Calculated properties

thermal ALD of MoSi2 on Si-terminated hexagonal MoSi2(10-11) from MoCl4, then SiH4, then H2, doses: 10 Pa for 2 s then 100 Pa for 10 s then 100 Pa for 10 s, with 5 s purges by a mean-field microkinetic model on RPBE//rev-vdW-DF2 (worse than guessing on published processes) (remark: this model missed its lab check; some by-products' volatility is assumed; saturation is unsure, as dense layers rebuild the surface; self-limited growth, off the film's composition) -> net Mo deposition per ALD cycle at 200 °C 0.40 atoms/nm², net Si deposition per ALD cycle at 200 °C 0.15 atoms/nm²
thermal ALD cycle MoF6 / purge / Al(CH3)3 / purge for Mo on Mo(111), doses: 10 Pa for 2 s then 100 Pa for 10 s, with 5 s purges by a mean-field microkinetic model on RPBE//rev-vdW-DF2 (worse than guessing on published processes) (remark: this model missed its lab check; saturation is unsure, as dense layers rebuild the surface; no growth of Mo, with solid C favoured; that may be false, as this functional puts deposition too far uphill; not yet steady) -> net Mo deposition per ALD cycle at 300 °C 0.13 atoms/nm²
thermal ALD of Mo5Si3 on Si-terminated Mo5Si3(110) from MoO2Br2, then Si2Cl6, then H2, doses: 10 Pa for 2 s then 100 Pa for 10 s then 100 Pa for 10 s, with 5 s purges by a mean-field microkinetic model on r2SCAN+rVV10//rev-vdW-DF2 (worse than guessing on published processes) (remark: this model missed its lab check; saturation is unsure, as dense layers rebuild the surface; no growth of Mo5Si3, with solid SiO2 favoured; that may be false, as this functional puts deposition too far uphill) -> net Mo deposition per ALD cycle at 400 °C 0.00 atoms/nm², net Si deposition per ALD cycle at 400 °C 0.00 atoms/nm²